Simulation summary

monoclinic Pb2CdSnTe4 (P2/m), arsenic-on-tellurium substitution (AsTe) (next to 1 Cd, 3 Pb and 2 Sn), 4.17% As substitution | DFT-r2SCAN | mean distance from the doped site to its 6 nearest neighbours 2.962 Å
1T'-TaTe2 (C2/m), lanthanum-on-tantalum substitution (LaTa) (site 2 of 2), 11.1% La substitution | r2SCAN+D3(BJ) | mean distance from the doped site to its 6 nearest neighbours 3.040 Å
tetragonal AgSn4Sb5 (I4/mmm), zinc-on-tin substitution (ZnSn) (site 2 of 2), 1-in-20 replacement | DFT-r2SCAN | mean distance from the doped site to its 6 nearest neighbours 2.899 Å
cubic ZnO2 (Pa-3), tungsten-on-zinc substitution (WZn), 1-in-8 replacement | DFT-PBEsol | mean distance from the doped site to its 6 nearest neighbours 1.956 Å | change in volume per atom 5.935 %
H3GaNF3 (C2), Al substituting for Ga, 1 in 6 | DFT-r2SCAN | mean distance from the doped site to its 6 nearest neighbours 1.854 Å
rhombohedral In2S3 (R-3c), titanium-on-indium substitution (TiIn), 1-in-16 replacement | DFT-r2SCAN (remark: doubtful: the run may have ended in a false, metastable or unconverged electronic or spin state) | mean distance from the doped site to its 6 nearest neighbours 2.519 Å
InSb-IV (Cmcm), phosphorus-on-antimony substitution (PSb) (6-fold site), 1-in-12 replacement | DFT-PBEsol (remark: doubtful: the cell, or its vacuum, may be too small for this result) | mean distance from the doped site to its 6 nearest neighbours 2.902 Å
monoclinic SrSn5Te6 (C2/m), gallium-on-tin substitution (GaSn) (site 3 of 3), 1-in-15 replacement | DFT-r2SCAN | mean distance from the doped site to its 6 nearest neighbours 3.213 Å